Computed values

| Compound | Symmetry | Case | Theory | Electron work function [eV] |
|---|---|---|---|---|
| scandium monosulfide (ScS) | P6₃/mmc, hexagonal | (112̄0) face, film 3.6 angstroms in thickness | HSE06 | 3.69 |
| Ir₂PdSn₄ | R3̄m, rhombohedral | (101̄1) face, film 10.8 angstroms in thickness | vdW-DF | 4.19 |